| Compound | Space group | Case | Theory | Result |
|---|---|---|---|---|
| cubic Ni3 O4 Sr1 | No. 223 | - | CHGNet 0.3.0 (machine-learned potential) | longitudinal sound velocity vl (polycrystalline) 5.986 km/s; isotropic aggregate VS 2.999 km/s; Debye temperature from elastic wave velocities 437.6 K |
| tetragonal Ge1 Rh4 Ti1 Zn2 | No. 123 | - | HSE | lowest Γ-point phonon frequency excluding acoustic modes (imaginary reported as negative) 123.6 cm-1 |
| monoclinic Ge1 In2 S4 | No. 12 | - | PET-MAD-S 1.6 (machine-learned potential) | atomic volume 22.4 Å³ per atom |
| zinc-blende beryllium telluride | - | biaxially strained by +0.8% in the (111) plane | HSE | atomic volume 22.6 Å³ per atom |